Calculated properties

1. Mn$_2$Ba$_2$As$_2$O [C2/m], (111) face, terminated by Mn over Ba: r²SCAN m$_{loc}$ of the uppermost Mn sites 3.62 μ_B
2. Cr$_2$Cs$_3$Cl$_9$ [P6$_3$/mmc], (10$\bar{1}$0) face, terminated by a half-occupied layer of Cs over Cl: r²SCAN+U+rVV10 m$_{loc}$ of the uppermost Cr sites 2.68 μ_B
3. Ni$_8$Fe [I4/mmm], (301) face, terminated by Ni8Fe over Ni8Fe: r²SCAN m$_{loc}$ of the uppermost Ni sites 0.83 μ_B, m$_{loc}$ of the uppermost Fe sites 3.21 μ_B
4. HfVGe [I4/mmm], (101) surface, ending in half a plane of V over Hf: r²SCAN m$_{loc}$ of the uppermost V sites 2.25 μ_B
5. Co$_2$Y$_3$ [Pnnm], (100) face, terminated by Y over Co: r²SCAN m$_{loc}$ of the uppermost Co sites 1.26 μ_B
6. NiY$_2$BaO$_5$ [Immm], (011) face, terminated by a half-occupied layer of Ba over O: r²SCAN+U m$_{loc}$ of the uppermost Ni sites 1.59 μ_B
7. YbCsS$_2$ [R$\bar{3}$m], (0001) face, terminated by a half-occupied layer of Cs over S: r²SCAN+rVV10 m$_{loc}$ of the uppermost Yb sites 0.75 μ_B
8. plutonium hexaboride (PuB$_6$) [Pm$\bar{3}$m], (100) face, terminated by a half-occupied layer of Pu over B: r²SCAN m$_{loc}$ of the uppermost Pu sites 4.72 μ_B
9. V$_4$La$_{11}$O$_{26}$ [P$\bar{1}$], (010) face, terminated by O over O and O: r²SCAN m$_{loc}$ of the uppermost V sites 0.00 μ_B
10. CrSc$_2$B$_6$ [Pbam], (100) face, terminated by B over a half-occupied layer of B and Sc: r²SCAN m$_{loc}$ of the uppermost Cr sites 1.04 μ_B
11. C$_8$H$_{12}$MnN$_{10}$O$_2$ [Cc], (010) face, terminated by H over H, 2 H, C$_2$N (out of C$_2$ON$_3$), N, H, C, CN, H, ON$_2$ (out of C$_2$ON$_3$) and H: r²SCAN+rVV10 m$_{loc}$ of the uppermost Mn sites 4.05 μ_B
12. Ni$_6$Ba$_8$N$_7$ [C2/c], (11$\bar{1}$) face, terminated by a half-occupied layer of Ba over BaNi and N: r²SCAN m$_{loc}$ of the uppermost Ni sites 0.14 μ_B
13. B2 RhYb, (111) face, terminated by a half-occupied layer of Rh over Yb: r²SCAN m$_{loc}$ of the uppermost Yb sites 0.40 μ_B
14. iron(III) metaphosphate (FeP$_3$O$_9$) [Cc], (010) face, terminated by FeO over O: r²SCAN+U m$_{loc}$ of the uppermost Fe sites 3.52 μ_B
15. V$_2$TiO$_4$ [Fd$\bar{3}$m], (111) face, terminated by a half-occupied layer of V over 4 O: r²SCAN+U m$_{loc}$ of the uppermost V sites 1.84 μ_B
16. MnRb$_3$H$_5$ [I4/mcm], (101) face, terminated by a half-occupied layer of H over H and Rb: r²SCAN m$_{loc}$ of the uppermost Mn sites 3.42 μ_B
17. Co2B2O5 [P-1], (10-1) surface, ending in O over Co: r²SCAN+U m$_{loc}$ of the uppermost Co sites 2.51 μ_B
18. Bi2Cu5B4O14 [P-1], (111) surface, ending in O over Bi: r²SCAN m$_{loc}$ of the uppermost Cu sites 0.66 μ_B
19. WRb$_2$Br$_6$ [C2/m], (110) face, terminated by RbBr$_3$ over W: r²SCAN+U+rVV10 m$_{loc}$ of the uppermost W sites 1.39 μ_B
20. Sr$_2$IrO$_8$H$_8$ [P2$_1$/c], (010) face, terminated by H over O: r²SCAN m$_{loc}$ of the uppermost Ir sites 0.50 μ_B
21. OsCa$_3$LiO$_6$ [R$\bar{3}$c], (11$\bar{2}$0) face, terminated by Ca$_2$O$_2$ over Ca: r²SCAN m$_{loc}$ of the uppermost Os sites 1.25 μ_B
22. barium manganate(V) (Ba$_3$Mn$_2$O$_8$) [R$\bar{3}$m], (0001) face, terminated by Ba over 3 O: r²SCAN+U m$_{loc}$ of the uppermost Mn sites 1.54 μ_B
23. Cu3Au-type Ni$_3$Mn, (110) face, terminated by a half-occupied layer of Ni over MnNi: r²SCAN m$_{loc}$ of the uppermost Ni sites 0.80 μ_B, m$_{loc}$ of the uppermost Mn sites 3.79 μ_B
24. Al$_2$CuSi$_2$O$_7$F$_2$ [Pnma], (010) face, terminated by F over Al: r²SCAN m$_{loc}$ of the uppermost Cu sites 0.70 μ_B